Calculated properties

Pmmn TaNi3(100) on C2/m AlWO4(20-1) by r²SCAN+rVV10 (remark: this method failed a lab check: work of separation) → interface separation energy 1.61 J m-2
molybdenum (110) contact to antimonene monolayer by r²SCAN+rVV10 with HSE06 band edges (remark: this method failed a lab check: a barrier's change between two contacts, against spectra) → electron barrier height 0.834 eV, hole barrier height 0.635 eV
MoSTe/platinum ditelluride van der Waals heterostructure by r²SCAN+rVV10 with HSE06 band edges (remark: this method failed a lab check: barrier for holes) → barrier height for holes going from PtTe$_{2}$ to MoSTe 0.293 eV
hexagonal potassium phosphide (0001) on tetragonal barium hydride iodide (001) by r²SCAN+rVV10 → interface separation energy 0.195 J m-2, minimum distance across the interface d$_{min}$ 3.58 angstrom, interface dipole (ID) -0.818 eV
Sb$_{2}$Te$_{2}$Se/MoTeS van der Waals heterostructure by r²SCAN+rVV10 with HSE06 band edges (remark: this method failed a lab check: barrier for holes) → barrier height for holes going from MoTeS to Sb$_{2}$Te$_{2}$Se -0.928 eV
monolayer PtS2 on Cr(110) by r²SCAN+rVV10 (remark: the sheet didn't stay whole) → W$_{ad}$ (unrelaxed) 2.62 J m-2, monolayer–substrate separation 1.99 angstrom, work function Φ of the contact 4.94 eV, vacuum level change (sheet-covered minus bare surface) 0.491 eV
Fd-3m Ge(100) on Fm-3m LiCl(100) by r²SCAN+rVV10 → interface separation energy 0.228 J m-2, minimum distance across the interface d$_{min}$ 2.87 angstrom, interface dipole (ID) 0.232 eV
tetragonal copper indium diselenide (110) on cubic zinc selenide (110) by r²SCAN+rVV10 → interface separation energy 1.06 J m-2, minimum distance across the interface d$_{min}$ 2.38 angstrom, interface dipole (ID) 0.0345 eV
germanium monosulfide/tin disulfide van der Waals heterostructure by r²SCAN+rVV10 with HSE06 band edges → barrier height for electrons going from SnS$_{2}$ to GeS 1.69 eV
Fm-3m Al(111) on P-3m1 Ta2C(01-11) by r²SCAN+rVV10 → interface separation energy 3.02 J m-2, minimum distance across the interface d$_{min}$ 2.25 angstrom, work function of Al minus that of Ta$_{2}$C -0.517 eV
orthorhombic BaSiN$_{2}$ (010) on perovskite gadolinium scandate (001), coincidence cell 2 by r²SCAN+rVV10 → interface separation energy 0.812 J m-2, minimum distance across the interface d$_{min}$ 2.47 angstrom
cubic argon (111) on top of monoclinic CaGa$_{4}$O$_{7}$ (100) by r²SCAN+rVV10 with HSE06 band edges → barrier height for holes going from Ar to CaGa$_{4}$O$_{7}$ -3.88 eV, barrier height for electrons going from CaGa$_{4}$O$_{7}$ to Ar 2.05 eV
Fd-3m HfW2(111) on P63mc BeO(0001)A by r²SCAN+rVV10 with HSE06 band edges (remark: this method failed a lab check: a barrier's change between two metals on one substrate) → electron barrier height 4.89 eV, hole barrier height 4.71 eV
V3Si on Ga2AsP(001) by DFT-r2SCAN → areal energy density of the interface 0.401 J m-2
K on ZnTe(110) by r²SCAN with HSE06 band edges (remark: this method failed a lab check: a barrier's change between two contacts on one III–V crystal; this method failed a lab check: a barrier's change between two nitrides or other such compounds on Si or Ge) → electron barrier height 1.54 eV, hole barrier height 0.423 eV
F-43m LiZnN(110) on R-3c Ga2O3(01-12) by r²SCAN+rVV10 → interface separation energy 2.16 J m-2, minimum distance across the interface d$_{min}$ 1.84 angstrom, interface dipole (ID) -1.23 eV
copper aluminum oxide (01$\bar{1}$2) covered by iridium (111) by r²SCAN+rVV10 → equilibrium interfacial distance d$_{0}$ 2.04 angstrom
L12 Al$_{3}$Ti by DFT-r2SCAN → V/N 15.5 Å³ per atom
amorphous Al0.8Zr0.2O1.6 on GaN by r²SCAN with hybrid band edges (remark: a learned potential made the glass) → valence band offset (barrier for holes) 1.23 eV
perovskite yttrium chromite (110) on rhombohedral MgPdF$_{6}$ (01$\bar{1}$2) by r²SCAN+rVV10 → interface separation energy 2.14 J m-2, minimum distance across the interface d$_{min}$ 1.94 angstrom, interface dipole (ID) -2.36 eV
cubic MgAu (110) contact on cubic yttrium oxide (110) by r²SCAN+rVV10 with HSE06 band edges (remark: this method failed a lab check: a barrier's change between two metals on one substrate) → electron barrier height 1.82 eV, hole barrier height 3.86 eV
hafnium oxide with a Ta$_{3}$Ni overlayer by DFT-r2SCAN (remark: a learned potential made the glass; this method failed a lab check: effective work function on HfO₂) → effective work function 3.85 eV
GaAs$_{0.6875}$P$_{0.1875}$Sb$_{0.125}$/Ge$_{0.875}$Si$_{0.125}$ heterostructure, coherently strained to (110)-oriented Ge by HSE06 + spin-orbit coupling → barrier height for holes going from GaAs0.6875P0.1875Sb0.125 to Ge0.875Si0.125 -0.378 eV, theoretical E$_{g}$(GaAs$_{0.6875}$P$_{0.1875}$Sb$_{0.125}$) 1.25 eV, theoretical E$_{g}$(Ge0.875Si0.125) 0.767 eV
trigonal CaCd$_{2}$Sb$_{2}$ (0001) on tetragonal barium titanate (100) by r²SCAN+rVV10 → interface separation energy 0.855 J m-2, minimum distance across the interface d$_{min}$ 2.37 angstrom, interface dipole (ID) 0.125 eV